{"compound": "tetragonal intermetallic Mn₃Al₅", "space_group": "P4/mmm", "system": "(104) surface", "method": "r²SCAN", "work function Φ [eV]": 4.5}
{"compound": "orthorhombic cesium tetrathiomolybdate", "space_group": "Pnma", "method": "r²SCAN", "shear modulus [GPa]": 8, "Young's modulus [GPa]": 19}
{"compound": "diyttrium carbide electride", "method": "r²SCAN+rVV10", "mass per unit volume [g/cm³]": 4.57, "ΔE vs. competing phases [meV atom⁻¹]": -66, "cohesive energy (E_coh) [eV per atom]": 5.90, "Fermi-level density of states [per eV per atom]": 0.41}
{"compound": "rhombohedral AgIn₇Nb₈F₄₈ (silver indium niobium fluoride)", "space_group": "R3̄", "method": "r²SCAN", "net magnetic moment μ [Bohr magnetons per atom]": 0.0}
{"compound": "orthorhombic intermetallic La₅Ni₂Al₃", "space_group": "Cmcm", "system": "(100) surface, non-spin-polarized", "method": "r²SCAN", "specific surface energy [J/m2]": 1.0}
{"compound": "orthorhombic Ba₂MgAsP", "space_group": "Cmc2₁", "method": "HSE06", "calculated band gap Eg [eV]": 1.4}
{"compound": "rhombohedral K₄MgF₆ (potassium magnesium fluoride)", "space_group": "R3̄c", "system": "(011̄2) surface", "method": "r²SCAN+rVV10", "specific surface energy [J/m2]": 0.6}
{"compound": "orthorhombic Y₂TiO₅", "method": "r²SCAN", "ion-clamped dielectric constant (r²SCAN)": 4.13}